Simulation summary

We ran PBE on TaNbO5 [P2_1/m] (+2.4% uniaxial strain along [010]) and found that its calculated band gap is 1.78 eV.
When MnFe2CoNi8 [Pmm2] (+1.2% uniaxial strain along [010]) is calculated with PBE, the cell parameter a is 3.524 Å, the unit-cell edge length b is 3.615 Å, the lattice parameter c is 10.59 Å, the ρ is 8.553 g/cm3, the mean nearest-neighbour distance is 2.480 Å and the smallest first-neighbour distance of cobalt is 2.441 Å.
When Au2PdIn [Pmmm] is calculated with PBEsol (remark: without LO-TO splitting), the highest Γ-point phonon frequency is 163 1/cm.
We ran PBEsol on TaNb2N3 [I4/mmm] and found that its DOS near EF (about ±0.2 eV) is 0.449 states/eV per atom.